MACE-MPA-0 (machine-learned potential) predicts that tetragonal CuInNSc2 (P4/mmm) has a heat of formation of -0.7 eV atom⁻¹.

PBEsol gives orthorhombic CdGaNi (Amm2) a heat of formation of -0.1 eV atom⁻¹.

PET-MAD-S 1.6 (machine-learned potential) predicts that TaMoPt4 (Pmmm) has a heat of formation of -0.6 eV atom⁻¹.

PET-OMat-S (machine-learned potential) predicts that orthorhombic BeHg4STe4 (Imm2) has a heat of formation of -0.2 eV atom⁻¹.